Simulation summary

Calculations on the Al atom adsorbed on Al–Zr-terminated L12-Al3Zr(100) (unreconstructed surface, lowest-energy termination) with r2SCAN (remark: this method missed its lab check on pure metals' adatoms) yield a migration energy E_m of 0.32 eV and a ΔE_f + ΔE_m for diffusive transport, stoichiometric crystal at 300 °C of 1.43 eV.